* ThOsIrSiP (P4/nmm): r2SCAN density 13.03 g cm⁻³, cohesive energy of the solid 6.83 eV atom⁻¹, electronic density of states at the Fermi level N(EF) 0.463 per eV per atom